{"formula": "anatase (TiO2)", "case": "magnesium–aluminum complex (Mg_Ti–Al_Ti)", "xc": "r2SCAN meta-GGA", "association energy for Al_Ti^-1 + Mg_Ti^-2 → (Al_Ti–Mg_Ti)^-3 (> 0 is attractive) [eV]": -0.16}
{"formula": "α-quartz SiO2", "sg": "P3221", "case": "C on Si's site next to F on O's site", "xc": "PBE0", "association energy for C_Si^0 + F_O^+1 → (C_Si–F_O)^+1 (> 0 is attractive) [eV]": 2.11, "association energy for C_Si^0 + F_O^-1 → (C_Si–F_O)^-1 (> 0 is attractive) [eV]": 0.93}
{"formula": "monoclinic Ga2O3", "case": "oxygen–aluminum complex (O_i–Al_Ga)", "xc": "r2SCAN meta-GGA", "association energy for Al_Ga^0 + O_i^+1 → (Al_Ga–O_i)^+1 (> 0 is attractive) [eV]": 0.10, "association energy for Al_Ga^0 + O_i^0 → (Al_Ga–O_i)^0 (> 0 is attractive) [eV]": 0.12, "association energy for Al_Ga^0 + O_i^-2 → (Al_Ga–O_i)^-2 (> 0 is attractive) [eV]": 0.18}
{"formula": "ZrHfO4", "sg": "Pc, monoclinic", "case": "titanium–lanthanum complex (Ti_Hf–La_Zr), atomically ordered alloy", "xc": "PBE0", "association energy for La_Zr^0 + Ti_Hf^0 → (La_Zr–Ti_Hf)^0 (> 0 is attractive) [eV]": 0.37, "association energy for La_Zr^-1 + Ti_Hf^0 → (La_Zr–Ti_Hf)^-1 (> 0 is attractive) [eV]": 0.25, "association energy for La_Zr^-1 + Ti_Hf^-1 → (La_Zr–Ti_Hf)^-2 (> 0 is attractive) [eV]": 0.04, "association energy for La_Zr^-1 + Ti_Hf^-2 → (La_Zr–Ti_Hf)^-3 (> 0 is attractive) [eV]": -0.17}
{"formula": "cubic ZnS", "case": "vacancy–chlorine complex (Va_S–Cl_S)", "xc": "HSE06 hybrid DFT", "association energy for Fermi level at the valence band maximum (> 0 is attractive) [eV]": -0.85, "association energy for Fermi level in the middle of the gap (> 0 is attractive) [eV]": 0.20}
{"formula": "wurtzite AlN", "case": "vacancy–magnesium complex (Va_Al–Mg_Al)", "xc": "HSE06 hybrid DFT", "remark": "Mg_Al–v_Al(-4) may not be converged; Mg_Al–v_Al can rearrange into a lower defect; v_Al can rearrange into a lower defect", "association energy for Fermi level at the conduction band minimum (> 0 is attractive) [eV]": -1.35}
{"formula": "monoclinic HfO2", "case": "hydrogen–fluorine complex (H_i–F_i)", "xc": "HSE06 hybrid DFT", "remark": "F_i–H_i can rearrange into a lower defect; F_i(+1) can rearrange into a lower defect; F_i can rearrange into a lower defect", "association energy for Fermi level at the host's own trapped hole's level (> 0 is attractive) [eV]": -0.05}
{"formula": "c-In2O3", "case": "tin–tin complex (Sn_In–Sn_In)", "xc": "HSE06 hybrid DFT", "association energy for Sn_In^+1 + Sn_In^+1 → (Sn_In–Sn_In)^+2 (> 0 is attractive) [eV]": -0.42}
{"formula": "ZnTe", "sg": "F-43m", "case": "N on Te's site next to P on Te's site", "xc": "HSE06 hybrid DFT", "remark": "the host may rearrange around N_Te–P_Te(+2)", "association energy for N_Te^-1 + P_Te^-1 + 4 h⁺ → (N_Te–P_Te)^+2 (> 0 is attractive) [eV]": 1.04}
{"formula": "Si-I", "case": "antimony–arsenic complex (Sb_Si–As_Si)", "xc": "HSE06 hybrid DFT", "association energy for As_Si^+1 + Sb_Si^+1 → (As_Si–Sb_Si)^+2 (> 0 is attractive) [eV]": -0.56, "association energy for As_Si^+1 + Sb_Si^+1 + e⁻ → (As_Si–Sb_Si)^+1 (> 0 is attractive) [eV]": -0.20, "association energy for As_Si^+1 + Sb_Si^+1 + 2 e⁻ → (As_Si–Sb_Si)^0 (> 0 is attractive) [eV]": 0.10}
{"formula": "m-ZrO2", "case": "silicon–lanthanum complex (Si_Zr–La_Zr)", "xc": "HSE06 hybrid DFT", "association energy for La_Zr^-1 + Si_Zr^+1 → (La_Zr–Si_Zr)^0 (> 0 is attractive) [eV]": 1.06, "association energy for La_Zr^-1 + Si_Zr^0 → (La_Zr–Si_Zr)^-1 (> 0 is attractive) [eV]": 0.68}
{"formula": "zinc-blende GaAs", "sg": "F-43m, cubic", "case": "vacancy–tellurium complex (Va_As–Te_As)", "xc": "HSE06 hybrid DFT", "remark": "the host may rearrange around Te_As–v_As(0); Te_As–v_As can rearrange into a lower defect; v_As can rearrange into a lower defect", "association energy for Te_As^+1 + Va_As^-1 → (Te_As–Va_As)^0 (> 0 is attractive) [eV]": 0.63}
{"formula": "zinc-blende SiGe", "case": "vacancy–boron complex (Va_Ge–B_Ge), atomically ordered alloy", "xc": "HSE06 hybrid DFT", "remark": "B_Ge–v_Ge(0) can rearrange into a lower defect; v_Ge(0) can rearrange into a lower defect", "association energy for B_Ge^-1 + Va_Ge^0 + h⁺ → (B_Ge–Va_Ge)^0 (> 0 is attractive) [eV]": 0.48}
{"formula": "α-Al2O3", "case": "lanthanum–fluorine complex (La_Al–F_O)", "xc": "HSE06 hybrid DFT", "remark": "some electrons of F_O–La_Al(-2) may be the host's own", "association energy for F_O^-1 + La_Al^0 + e⁻ → (F_O–La_Al)^-2 (> 0 is attractive) [eV]": 2.23}
{"formula": "sinoite (Si2N2O)", "case": "vacancy–carbon complex (Va_O–C_N)", "xc": "r2SCAN meta-GGA", "association energy for C_N^0 + Va_O^+2 → (C_N–Va_O)^+2 (> 0 is attractive) [eV]": 0.05, "association energy for C_N^0 + Va_O^+1 → (C_N–Va_O)^+1 (> 0 is attractive) [eV]": 0.96, "association energy for C_N^0 + Va_O^0 → (C_N–Va_O)^0 (> 0 is attractive) [eV]": 0.23, "association energy for C_N^-1 + Va_O^0 → (C_N–Va_O)^-1 (> 0 is attractive) [eV]": 0.23, "association energy for C_N^-1 + Va_O^-1 → (C_N–Va_O)^-2 (> 0 is attractive) [eV]": -0.43}
{"formula": "diamond-cubic Ge", "case": "phosphorus–phosphorus complex (P_Ge–P_Ge)", "xc": "r2SCAN meta-GGA", "association energy for P_Ge^+1 + P_Ge^+1 → (P_Ge–P_Ge)^+2 (> 0 is attractive) [eV]": -0.64}
{"formula": "4H-SiC", "sg": "P63mc, hexagonal", "case": "phosphorus–germanium complex (P_Si–Ge_Si)", "xc": "r2SCAN meta-GGA", "association energy for Ge_Si^0 + P_Si^+1 → (Ge_Si–P_Si)^+1 (> 0 is attractive) [eV]": 0.03}
{"formula": "wurtzite GaN", "sg": "P63mc, hexagonal", "case": "lithium–calcium complex (Li_Ga–Ca_Ga)", "xc": "HSE06 hybrid DFT", "association energy for Fermi level in the middle of the gap (> 0 is attractive) [eV]": -0.37, "association energy for Fermi level at the conduction band minimum (> 0 is attractive) [eV]": -0.94}
{"formula": "InGaZnO4", "sg": "P2/m", "case": "Si on Ga's site next to interstitial F, an ordered alloy", "xc": "HSE06 hybrid DFT", "remark": "Si_Ga–F_i(0) can rearrange into a lower defect; Si_Ga–F_i can rearrange into a lower defect; F_i can rearrange into a lower defect", "association energy for Fermi level in the middle of the gap (> 0 is attractive) [eV]": 0.36, "association energy for Fermi level at the conduction band minimum (> 0 is attractive) [eV]": 0.36, "association energy for neutral pair from neutral constituents (> 0 is attractive) [eV]": 2.44}
{"formula": "cubic Y2O3", "sg": "Ia-3", "case": "Zr on Y's site next to interstitial H", "xc": "r2SCAN meta-GGA", "association energy for Zr_Y^+1 + H_i^+1 → (Zr_Y–H_i)^+2 (> 0 is attractive) [eV]": -0.26, "association energy for Zr_Y^+1 + H_i^-1 → (Zr_Y–H_i)^0 (> 0 is attractive) [eV]": 0.29, "association energy for Zr_Y^0 + H_i^-1 → (Zr_Y–H_i)^-1 (> 0 is attractive) [eV]": 0.14, "association energy for Zr_Y^-1 + H_i^-1 → (Zr_Y–H_i)^-2 (> 0 is attractive) [eV]": -0.05}
{"formula": "MgO", "sg": "Fm-3m, cubic", "case": "scandium–nitrogen complex (Sc_Mg–N_O)", "xc": "PBE0", "association energy for N_O^+1 + Sc_Mg^+1 → (N_O–Sc_Mg)^+2 (> 0 is attractive) [eV]": -0.60, "association energy for N_O^0 + Sc_Mg^+1 → (N_O–Sc_Mg)^+1 (> 0 is attractive) [eV]": 0.06, "association energy for N_O^-1 + Sc_Mg^+1 → (N_O–Sc_Mg)^0 (> 0 is attractive) [eV]": 1.00}
{"formula": "wurtzite ZnO", "case": "sodium–magnesium complex (Na_Zn–Mg_Zn)", "xc": "HSE06 hybrid DFT", "remark": "a level of Mg_Zn–Na_Zn(0) may be missing; a level of Na_Zn may be missing", "association energy for Mg_Zn^0 + Na_Zn^-1 + h⁺ → (Mg_Zn–Na_Zn)^0 (> 0 is attractive) [eV]": 0.07}
{"formula": "ZB InP", "case": "tin–silicon complex (Sn_In–Si_In)", "xc": "HSE06 hybrid DFT", "association energy for Si_In^+1 + Sn_In^+1 → (Si_In–Sn_In)^+2 (> 0 is attractive) [eV]": -0.31}
{"formula": "HfSiO4", "sg": "I41/amd", "case": "Y on Hf's site next to a vacancy of O", "xc": "HSE06 hybrid DFT", "remark": "some electrons of v_O(-3) may be the host's own", "association energy for Fermi level at the conduction band minimum (> 0 is attractive) [eV]": -1.53}